Simulation summary

When tetragonal CuO in P4_2/mnm, No. 136 is calculated with PBEsol, the D(E) averaged from about 0.2 eV below to about 0.2 eV above EF is 1.013 states/eV per atom.
When WMoN2 in Pmm2 is calculated with r²SCAN, the D(E) averaged from about 0.2 eV below to about 0.2 eV above EF is 0.509 states/eV per atom and the average vF is 5.571 10⁵ m/s.
We ran r²SCAN on trigonal Bi2SbTe3 in P-3m1, No. 164 (-0.8% equibiaxial strain in (0001)) and found that its D(E) averaged from about 0.2 eV below to about 0.2 eV above EF is 0.638 states/eV per atom, its energy relative to the unstrained structure is 0.938 meV/atom and its avg. in-plane stress (+ = tension) is -0.278 GPa.
We ran PBEsol on CaAgCoAs2 in I-4m2 (-2.25% biaxial strain in the (110) plane, other dimensions held) (remark: not the ground state) and found that its D(E) averaged from about 0.2 eV below to about 0.2 eV above EF is 0.674 states/eV per atom, its spin polarization around the Fermi energy is -43.82 %, its largest single-site spin moment (m_max) is 0.626 Bohr magnetons, its energy relative to the unstrained structure is 10.83 meV/atom and its avg. in-plane stress (+ = tension) is -4.527 GPa.